r²SCAN + transition-state theory with r²SCAN vibrations run on orthorhombic TiSi (Pnma), stoichiometric compound (remark: this method missed its lab check on diffusion in compounds; leaves out a mechanism that could be faster; a lower path may exist) finished: Arrhenius activation energy at 300 °C of the net-transport (not tracer) diffusivity of Si (along a) = 5.12 eV, log10 of the net-transport (not tracer) diffusivity of Si in cm²/s at 100 °C (along a) = -68.5, log10 of the net-transport (not tracer) diffusivity of Si in cm²/s at 300 °C (along a) = -44.4, log10 of the net-transport (not tracer) diffusivity of Si in cm²/s at 400 °C (along a) = -37.7, prefactor of the net-transport (not tracer) diffusivity of Si (along a) = 4 cm²/s, activation volume of the net-transport (not tracer) diffusivity of Si (along a) = 0.44 atomic volumes
PBEsol ΔSCF on r²SCAN+rVV10 geometries run on bare Mo(110), C atom (in CO; bonded to O, and to 3 Mo of the surface) of the adsorbed product of the step W(CO)6 → W(CO)5* + CO*, coverage 0.89 per nm² (remark: its lab check passed, but had no case like this; the product may have lower forms) finished: core-level C 1s binding energy (from the Fermi level, calibrated to one measured line) = 284.74 eV